First-principles data

LDA predicts that beta-tin elemental silicon (I4₁/amd) has a density of states within about 0.2 eV of the Fermi level of 0.354 states/eV per atom and a mean Fermi velocity of 12.78 10⁵ m/s. revTPSS gives Ni₃Pt₃Fe₂ (P4mm) (+2% uniaxial strain along [001], other dimensions held) a density of states within about 0.2 eV of the Fermi level of 0.794 states/eV per atom, a spin polarisation near the Fermi level of -53.09 % and a largest spin moment on one atom of 3.122 μB. PBEsol predicts that IrLaGe (I4₁md) has a density of states within about 0.2 eV of the Fermi level of 0.493 states/eV per atom. r2SCAN gives IrPtGeSi (Pm) a density of states within about 0.2 eV of the Fermi level of 0.138 states/eV per atom. PBEsol predicts that K2PbClF6 (Fm-3m) has a density of states within about 0.2 eV of the Fermi level of 0.807 states/eV per atom. PBEsol gives Ta3CN2 (Amm2) (-3.6% biaxial strain in the (001) plane) a density of states within about 0.2 eV of the Fermi level of 0.210 states/eV per atom, an energy relative to the unstrained cell of 63.34 meV/atom and a mean in-plane stress, positive in tension of -25.36 GPa. PBEsol gives Bh PtCo (at 8 GPa) a density of states within about 0.2 eV of the Fermi level of 0.958 states/eV per atom, a mean Fermi velocity of 3.758 10⁵ m/s, a spin polarisation near the Fermi level of -63.11 % and a largest spin moment on one atom of 1.861 μB. Measurements on PtCo (CuAuI type, P4/mmm) at ambient pressure find an ordered moment of 1.6 μB (for Co, atomically ordered). LDA gives SnNi₂Sc₂ (P4/mbm) (+1.5% uniaxial strain along [001], other dimensions held) a density of states within about 0.2 eV of the Fermi level of 0.702 states/eV per atom. PBE+rVV10L gives Hf₂NS (P4/mmm) a density of states within about 0.2 eV of the Fermi level of 0.511 states/eV per atom and a mean Fermi velocity of 8.121 10⁵ m/s. PBE predicts that Ag₂LiAs (Fm3̄m) has a density of states within about 0.2 eV of the Fermi level of 0.139 states/eV per atom. rev-vdW-DF2 predicts that CsCl-type HfRu has a density of states within about 0.2 eV of the Fermi level of 0.231 states/eV per atom, a mean Fermi velocity of 7.042 10⁵ m/s, a shear modulus (Hill average) of 101.8 GPa, a Young's modulus (Hill average) of 261.9 GPa, an elastic constant C11 of 392.0 GPa and an elastic constant C12 of 110.1 GPa. PBE predicts that HfN (hafnium(III) nitride) (P6₃/mmc) (remark: doubtful: the k-mesh, or the interpolation on it, may be too coarse) has a density of states within about 0.2 eV of the Fermi level of 0.258 states/eV per atom and a mean Fermi velocity of 5.227 10⁵ m/s. PBEsol predicts that Cu₅Pt (C2/m) (-0.5% uniaxial strain along [001]) has a density of states within about 0.2 eV of the Fermi level of 0.325 states/eV per atom, an energy relative to the unstrained cell of 0.170 meV/atom and a uniaxial stress, positive in tension of -0.774 GPa. PBE gives NiIrGe₂ (Pmn2₁) a density of states within about 0.2 eV of the Fermi level of 0.211 states/eV per atom. r2SCAN gives Ge₂SiC (P4̄m2) (-1% biaxial strain in the (001) plane) a density of states within about 0.2 eV of the Fermi level of 0.053 states/eV per atom. r2SCAN predicts that PdCoFe₂ (Pmmm) has a density of states within about 0.2 eV of the Fermi level of 0.775 states/eV per atom, a mean Fermi velocity of 3.565 10⁵ m/s, a spin polarisation near the Fermi level of -69.41 % and a largest spin moment on one atom of 3.046 μB. PBEsol gives AlMn₂ErAs (I4mm) a density of states within about 0.2 eV of the Fermi level of 3.610 states/eV per atom, a spin polarisation near the Fermi level of -86.10 % and a largest spin moment on one atom of 2.432 μB. LAK predicts that NbZr₂N₃ (Immm) has a density of states within about 0.2 eV of the Fermi level of 0.344 states/eV per atom. PW91 predicts that Mg2ScAsO2 (I4/mmm) (at 4 GPa) has a density of states within about 0.2 eV of the Fermi level of 0.018 states/eV per atom. LDA gives Nb4N5 (I4/m) a density of states within about 0.2 eV of the Fermi level of 0.217 states/eV per atom. PBE predicts that Sn₂Cu₃Ag₃ (Pm) (-3% biaxial strain in the (001) plane) has a density of states within about 0.2 eV of the Fermi level of 0.255 states/eV per atom. r2SCAN+rVV10 gives ordered Hf₀.₅Ti₀.₅Se₂ (P3̄m1) (on the lattice of HfTiS4) a density of states within about 0.2 eV of the Fermi level of 0.176 states/eV per atom. AM05 gives TlBiS2 (P63/mmc) (on the lattice of TlInS2) a density of states within about 0.2 eV of the Fermi level of 0.032 states/eV per atom. PBE gives Cu₂Ni (I4/mmm) (remark: doubtful) a density of states within about 0.2 eV of the Fermi level of 0.670 states/eV per atom. LDA predicts that Ta₂Si₃C₃Sn₂ (R3m) has a density of states within about 0.2 eV of the Fermi level of 0.613 states/eV per atom. WC gives WC-type NbN (P-6m2) (+1% uniaxial strain along [0001]) a density of states within about 0.2 eV of the Fermi level of 0.112 states/eV per atom. RPBE predicts that AlRu₂Ti (Fm3̄m) (on the lattice of TiNi2Al) has a density of states within about 0.2 eV of the Fermi level of 0.855 states/eV per atom, a mean Fermi velocity of 3.462 10⁵ m/s, a shear modulus (Hill average) of 120.5 GPa, a Young's modulus (Hill average) of 317.6 GPa, an elastic constant C11 of 441.0 GPa and an elastic constant C12 of 214.0 GPa. LDA (VWN) gives Mo (P63/mmc) a density of states within about 0.2 eV of the Fermi level of 1.289 states/eV per atom and a mean Fermi velocity of 5.221 10⁵ m/s. rSCAN gives Cr3Si-type Nb₃Si a density of states within about 0.2 eV of the Fermi level of 1.206 states/eV per atom. PBE gives GaBAsSb (Pmm2) (+3% uniaxial strain along [100]) (remark: doubtful) a density of states within about 0.2 eV of the Fermi level of 0.053 states/eV per atom. r2SCAN gives ordered TiSi₀.₅Ge₀.₅ (P6̄m2) (-0.8% biaxial strain in the (0001) plane) (remark: doubtful) a density of states within about 0.2 eV of the Fermi level of 0.338 states/eV per atom. PBEsol predicts that Fe₄NaKAs₄ (Cmmm) (spins ferromagnetic) has a density of states within about 0.2 eV of the Fermi level of 0.896 states/eV per atom, a spin polarisation near the Fermi level of -63.12 % and a largest spin moment on one atom of 0.850 μB.